First-principles data

PET-OMAD-S (machine-learned potential) gives HfTiGe2 (Pmn21) a shear modulus (Hill average) of 69.05 GPa and a Young's modulus (Hill average) of 175.7 GPa.